{"compound": "RuAgCu2", "space_group": "P3m1", "method": "BEEF-vdW", "density of states within about 0.2 eV of the Fermi level [states/eV per atom]": 0.747, "mean Fermi velocity [10⁵ m/s]": 4.484, "spin polarisation near the Fermi level [%]": 4.31, "largest spin moment on one atom [μB]": 0.444}
{"compound": "Sc2ZrN3", "space_group": "P-3m1", "system": "(11-20) surface, 9.5 Å film", "method": "DFT-HSE06", "density of states within about 0.2 eV of the Fermi level [states/eV per atom]": 0.202}
{"compound": "monoclinic CuIrBa(100) surface", "space_group": "#12", "system": "t_film = 5.3 Å", "method": "DFT-HSE06", "density of states within about 0.2 eV of the Fermi level [states/eV per atom]": 0.361}
{"compound": "tetragonal AlRu2Sc3(101) surface", "space_group": "#123", "system": "t_film = 12.3 Å", "method": "DFT-HSE06", "density of states within about 0.2 eV of the Fermi level [states/eV per atom]": 0.486}
{"compound": "trigonal Cu4NiPtCo2(11-20) surface", "space_group": "#156", "system": "t_film = 3.8 Å", "method": "optB88-vdW", "density of states within about 0.2 eV of the Fermi level [states/eV per atom]": 1.046, "spin polarisation near the Fermi level [%]": -54.72, "largest spin moment on one atom [μB]": 1.947}
{"compound": "trigonal GaInTe", "space_group": "#156", "method": "DFT-PBEsol", "density of states within about 0.2 eV of the Fermi level [states/eV per atom]": 0.334, "mean Fermi velocity [10⁵ m/s]": 8.718}
{"compound": "Hf2CBi", "space_group": "P63/mmc", "system": "(11-20) surface, 8.5 Å film", "method": "SOGGA", "remark": "doubtful", "density of states within about 0.2 eV of the Fermi level [states/eV per atom]": 0.479}
{"compound": "orthorhombic Ga3NPSb(100) surface", "space_group": "#44", "system": "t_film = 5.5 Å", "method": "DFT-r2SCAN", "density of states within about 0.2 eV of the Fermi level [states/eV per atom]": 0.156}
{"compound": "tetragonal PdNbTi2", "space_group": "#123", "method": "SOGGA", "density of states within about 0.2 eV of the Fermi level [states/eV per atom]": 0.890, "mean Fermi velocity [10⁵ m/s]": 3.583}
{"compound": "tetragonal Ag3Zr2(100) surface", "space_group": "#129", "system": "t_film = 7.0 Å", "method": "r2SCAN+D3(BJ)-ATM", "density of states within about 0.2 eV of the Fermi level [states/eV per atom]": 0.920}
{"compound": "tetragonal IrTi2Ge2(100) surface", "space_group": "#128", "system": "t_film = 6.4 Å", "method": "DFT-HSE06", "density of states within about 0.2 eV of the Fermi level [states/eV per atom]": 0.330}
{"compound": "hexagonal InAuLu(10-10) surface", "space_group": "#189", "system": "t_film = 13.3 Å", "method": "DFT-r2SCAN", "remark": "doubtful", "density of states within about 0.2 eV of the Fermi level [states/eV per atom]": 0.446}